DFT results

With PBEsol, we obtain for TiRuRhTl (space group F4̄3m) (lattice fixed to that of TiRuRhAl) a compression modulus of 371 GPa. Calculations on La₂PtNi₃ (space group R3̄m) (lattice fixed to that of Ca₂PtNi₃) with PBEsol yield a compression modulus of 177 GPa.